DFT results

formula	system	functional	remark	ionization energy (adiabatic) [eV]	adiabatic EA [eV]	vertical electron detachment energy of the anion [eV]
gaseous AlCl2(NSi2H6)	name: dichloro(disilylamido)aluminium	CCSD(T)//ωB97X-D3(BJ)	not checked against measurements	9.56	1.19	2.51